We ran DFT-r2SCAN on YbAl2S4 in No. 66 (calculated at 600 K) and found that its median phonon group velocity (heat-carrying modes, κ_max direction) is 2.6 km/s and its τ_median of heat carriers along the axis of largest κ is 1.2 ps.
When β-ZrNI (calculated at 300 K) is calculated with r2SCAN+rVV10, the median phonon group velocity (heat-carrying modes, κ_max direction) is 2.2 km/s and the τ_median of heat carriers along the axis of largest κ is 21 ps.
When BaMn2O4 in P21/m (at 300 K) is calculated with r2SCAN+U, the median phonon group velocity (heat-carrying modes, κ_max direction) is 3.2 km/s and the τ_median of heat carriers along the axis of largest κ is 2.0 ps.
We ran r2SCAN+rVV10 on ordered Sn0.75Ge0.25S in No. 6 (calculated at 300 K) and found that its v_median of heat carriers along the axis of smallest κ is 1.5 km/s and its median heat-carrier lifetime in the least thermally conductive direction is 20 ps.
We ran r2SCAN+rVV10 on Ga2AlAsTe3 in No. 8 (calculated at 300 K) and found that its v_median of heat carriers along the axis of smallest κ is 1.1 km/s and its median heat-carrier lifetime in the least thermally conductive direction is 32 ps.
We ran DFT-r2SCAN on CsNp(PO4)2 in P-3 (at 300 K) and found that its v_median of heat carriers along the axis of smallest κ is 1.1 km/s and its median heat-carrier lifetime in the least thermally conductive direction is 9.8 ps.
When HoPS in No. 62 (calculated at 600 K) is calculated with DFT-r2SCAN, the v_median of heat carriers along the axis of smallest κ is 1.9 km/s and the median heat-carrier lifetime in the least thermally conductive direction is 10 ps.
We ran DFT-r2SCAN on SrRhRuO6 in P312 (at 300 K) and found that its median phonon group velocity (heat-carrying modes, κ_max direction) is 2.1 km/s and its τ_median of heat carriers along the axis of largest κ is 6.4 ps.
When SrCu2O3 in Cmmm (at 600 K) is calculated with DFT-r2SCAN, the v_median of heat carriers along the axis of smallest κ is 2.0 km/s and the median heat-carrier lifetime in the least thermally conductive direction is 3.1 ps.
When CuWO4 in P-1 (at 600 K) is calculated with DFT-r2SCAN, the median phonon group velocity (heat-carrying modes, κ_max direction) is 2.1 km/s and the τ_median of heat carriers along the axis of largest κ is 6.1 ps.
We ran DFT-r2SCAN on α-Hf2O(PO4)2 in No. 12 (calculated at 600 K) and found that its median phonon group velocity (heat-carrying modes, κ_max direction) is 2.8 km/s and its τ_median of heat carriers along the axis of largest κ is 2.4 ps.
We ran r2SCAN+rVV10 on PtGeO4 in No. 12 (calculated at 300 K) and found that its v_median of heat carriers along the axis of smallest κ is 1.3 km/s and its median heat-carrier lifetime in the least thermally conductive direction is 63 ps.